Calculated properties

1. protolytic cleavage of a ligand from Ta(CH3)3Cl2 by CH3C(O)OH yielding Ta(CH3C(O)O)(CH3)2Cl2 and CH4 in the gas phase: PW6B95-D3(BJ)//ωB97X-D3(BJ) (remark: the same calculation in ωB97M-V missed its lab check on transition metals' reaction enthalpies) reaction enthalpy at 298 K -156.2 kJ/mol